K2BaSnTe4 (space group I-42m); r2SCAN+rVV10; density 4.77 g/cm³; energy above competing phases 2 meV/atom; cohesive energy 3.35 eV/atom; vs measured: K2BaSnTe4 (cubic): density = 4.745 g/cm³ (single crystal, calculated from X-ray cell)
Tb(SO3)Cl (space group Pnma); r2SCAN+rVV10; density 4.31 g/cm³; energy above competing phases 64 meV/atom
BiGaO2 (space group P63/mmc); r2SCAN; density 8.91 g/cm³; energy above competing phases 211 meV/atom; cohesive energy 4.07 eV/atom; states at Fermi level 0.13 per eV per atom
Ba12V4O19 (space group C2); r2SCAN; density 5.70 g/cm³; energy above competing phases 16 meV/atom; cohesive energy 5.65 eV/atom; states at Fermi level 0.26 per eV per atom
chalcopyrite copper gallium telluride, spin polarisation off; r2SCAN+rVV10; density 6.00 g/cm³; cohesive energy 3.36 eV/atom; vs measured: CuGaTe2 (I-42d): cohesive energy = 3.239 eV per atom (heat of atomization); CuGaTe2 (chalcopyrite, I-42d): density = 5.99 g/cm³
3R-Pr5Ni19; r2SCAN; density 8.74 g/cm³; energy above competing phases 0 meV/atom; states at Fermi level 0.70 per eV per atom
RhGa15Ge4Sb8Te4 (space group Cm); r2SCANh; density 5.58 g/cm³; energy above competing phases 91 meV/atom
GaAl2N3 (space group Cmc21); r2SCAN+rVV10; density 4.29 g/cm³; energy above competing phases 2 meV/atom; cohesive energy 5.51 eV/atom
CoGaAl (space group Pnma); r2SCAN; density 5.87 g/cm³; energy above competing phases 95 meV/atom; cohesive energy 3.98 eV/atom; states at Fermi level 0.44 per eV per atom
Mg2Ni3P (space group R-3m); r2SCAN; density 5.63 g/cm³; energy above competing phases -42 meV/atom; cohesive energy 3.94 eV/atom; states at Fermi level 0.52 per eV per atom
Co2Al5 (space group P6_3/mmc); r2SCAN; density 4.45 g/cm³; energy above competing phases -17 meV/atom; cohesive energy 4.32 eV/atom; states at Fermi level 0.12 per eV per atom; vs measured: density = 4.329 g/cm³ (X-ray)
Co5SiB2 (space group I4/mcm); r2SCAN; density 7.74 g/cm³; energy above competing phases 17 meV/atom; cohesive energy 5.34 eV/atom; states at Fermi level 0.35 per eV per atom
HgCdAsBr (space group Pmma); vdW-DF3-opt2; density 6.24 g/cm³; energy above competing phases 39 meV/atom
Ti8Si (space group C2/m); PBEsol; density 4.83 g/cm³; energy above competing phases 93 meV/atom; states at Fermi level 0.73 per eV per atom
CdAl4As4S (space group Cm); r2SCAN+rVV10; density 3.98 g/cm³; energy above competing phases -8 meV/atom; cohesive energy 3.82 eV/atom
copper cadmium tin selenide (space group I-42m); LDA; density 6.03 g/cm³; energy above competing phases 14 meV/atom; states at Fermi level 0.01 per eV per atom; vs measured: density = 5.75 g/cm³ (tetragonal, experimental)
Hf3ZrN2 (space group C2/m); r2SCAN; density 11.55 g/cm³; energy above competing phases 9 meV/atom; cohesive energy 7.13 eV/atom; states at Fermi level 0.76 per eV per atom
WRh7 (space group Cmmm); r2SCAN; density 13.47 g/cm³; energy above competing phases -4 meV/atom; cohesive energy 5.92 eV/atom; states at Fermi level 0.89 per eV per atom
Rb2Pb2Se3 (space group P21/c); r2SCAN+rVV10; density 5.79 g/cm³; energy above competing phases 17 meV/atom; cohesive energy 3.22 eV/atom
Ru3Ir7 (space group C2/m); r2SCAN; density 19.59 g/cm³; energy above competing phases 4 meV/atom; cohesive energy 6.89 eV/atom; states at Fermi level 0.82 per eV per atom
ScPd6Si4 (space group P-6m2); LDA; density 8.37 g/cm³; energy above competing phases -9 meV/atom; states at Fermi level 0.39 per eV per atom
MnCo2Al4 (space group R-3m); r2SCAN; density 5.05 g/cm³; energy above competing phases 22 meV/atom; cohesive energy 4.27 eV/atom; states at Fermi level 0.33 per eV per atom
Ru63Zn (space group Fmm2); r2SCAN; density 12.37 g/cm³; energy above competing phases 12 meV/atom; cohesive energy 6.21 eV/atom; states at Fermi level 0.77 per eV per atom
In2GeTe (space group I-42d); r2SCAN+rVV10; density 5.54 g/cm³; energy above competing phases 6 meV/atom; cohesive energy 3.18 eV/atom